Formula	Case	Theory	Remark	Lowest-formation-energy charge state at the VBM of monoclinic HfO2 [e]	Most stable charge state with the Fermi level at the conduction-band minimum of monoclinic HfO2 [e]
O vacancy near the interface of monoclinic-phase HfO2(001) on an amorphous SiO2 layer	at a depth of 2.0 Å in amorphous SiO2 from interface 1	HISS	one site in one model; shallow levels aren't counted; a nearby site is lower; a lower state of another sort isn't counted	2	0.00